Simulation summary

Task: estimate the r²SCAN result for CoMn<sub>3</sub> (P-1).
Answer: elastic constant (C45) 38.0 GPa, elastic constant (C46) -2.6 GPa and elastic constant (C56) 12.8 GPa

Q: What does r²SCAN give for CrCa<sub>2</sub>N<sub>2</sub> (C2/m)?
A: The elastic constant (C11) is 162 GPa, the elastic constant (C12) is 49.1 GPa, the elastic constant (C13) is 46.9 GPa, the elastic constant (C22) is 181 GPa, the elastic constant (C23) is 50.9 GPa and the elastic constant (C33) is 159 GPa.